Crystal & Space group & Functional & Remark & ΔHf [eV atom⁻¹] \\
\hline
orthorhombic VSeO5 & Pnma, no. 62 & r2SCAN & doubtful: it includes the strain energy of another functional's geometry & -1.41 \\